Au3Zn8 (C2/m) was studied in DFT (r2SCAN), where its electronic density of states N(EF) with SO coupling equals 0.17 per eV per atom.